Simulation summary

Task: estimate the r²SCAN+U result for Mn3 O4 Sr1 in P6_3mc.
Answer: modulus of rigidity 18 GPa and modulus of elasticity 50 GPa

Task: estimate the r²SCAN+rVV10 result for Au2 P7 in C2/m (non-spin-polarized).
Answer: mean atomic volume 19.7 Å³/atom

Task: estimate the diffusion Monte Carlo on cohesion (with LDA's fixed nodes) result for Sc1 Si1 Te3 in R-3.
Answer: E_coh (DMC) 3.92 eV per atom

Q: What does r2SCAN give for Sc2PdGe in P21/m?
A: The mean atomic volume is 19.2 Å³/atom.

Task: estimate the r2SCAN result for Am1 La5 Pu1 Th8(0001) in P3m1.
Answer: surface formation energy 0.73 J/m²

Q: What does r²SCAN+U give for Co1 O3 Pt1 in R-3?
A: The density ρ is 9.28 g/cm³.

Q: What does r2SCAN give for Cr1 Ge6 Pt5 in P2_1/m?
A: The density ρ is 12.45 g/cm³, the E_compound − E_competing phases is 13 meV per atom, the atomization energy per atom is 5.00 eV per atom and the electronic density of states at the Fermi level N(E_F) is 0.26 per eV per atom.

Task: estimate the r²SCAN+U result for Cu4 O21 Sr7 Tc6 in Fmmm.
Answer: formation energy -2.16 eV per atom